compound, space group, case, theory, remark, result
alpha-quartz SiO2, "P3_221, #154", "pair made of a Cu interstitial defect and substitutional Al on the Si site, charge -1, spin 1/2, about C2 symmetry, nucleus: O with 2 Si at 1.62 Å, 4.59 Å from the atom with the most spin, mean of 2 alike", HSE06, this charge is never the stable one, isotropic ¹⁷O hyperfine constant A_iso -4.78 MHz; b(¹⁷O) in A∥ = a + 2b -1.22 MHz; ¹⁷O C_Q -5.00 MHz; η 0.29; atomic spin population (Voronoi partitioning) 0.007 electrons; N_s↑ − N_s↓ in the atom's PAW sphere 0.001 electrons
monoclinic HfO2, "P2_1/c, #14", "substitutional P on the O site, charge +2, spin 1/2, on the O site with 3 Hf at a mean 2.08 Å, about C1 symmetry, nucleus: O with 4 Hf at 2.04 to 2.27 Å, 2.55 Å from the atom with the most spin", PBEsol on HSE06 geometries, this charge is never the stable one, isotropic ¹⁷O hyperfine constant A_iso -11.1 MHz; b(¹⁷O) in A∥ = a + 2b -3.76 MHz; ¹⁷O C_Q -1.28 MHz; atomic spin population (Voronoi partitioning) 0.027 electrons